Computed values

Mo5S7SeTe2 in Cm, monoclinic, isolated sheet, 2 layers thick | rVV10 (remark: doubtful) | IP 5.39 eV
HgZn4Te5 in I-4m2, (100) surface, 6.5 Å film | WC | IP 5.07 eV
MgCuP(001) surface in P4/nmm, tetragonal, 18.3 Å slab | GGA-PBEsol | IP 2.95 eV
copper gallium telluride (CuGaTe2) in P3m1, trigonal, (11-20) surface plane, 4.2 Å slab | GGA-PBEsol | IP 5.13 eV
CsRbCaCl4 in I4mm, (100) surface, 10.6 Å film | r²SCAN | IP 6.44 eV
Hg3Zn2Te5(100) surface in I-4m2, tetragonal, 8.9 Å slab | HISS | IP 5.64 eV
MgGa2Te4(101) surface in I-42m, tetragonal, 21.4 Å slab | HSE06 | IP 5.87 eV
monoclinic zirconia(110) surface in P21/c, monoclinic, 7.3 Å slab | r2SCAN+D3(BJ)-ATM | IP 6.24 eV